crystal	space group	system	method	remark	result
Gd4PtHg2Ga	Pmmm	-	HSE06 hybrid DFT	-	average DOS within approximately ±0.2 eV of the Fermi level 0.551 states/eV per atom; spin polarization near the Fermi level 24.23 %; largest local spin magnetic moment μ_spin 7.177 μB
antiperovskite Ca3SnO	Pm-3m	at 1 GPa	r2SCAN+D3(BJ)	doubtful: the gap is so narrow that the bands may be crossed or inverted	calculated band gap 0.09 eV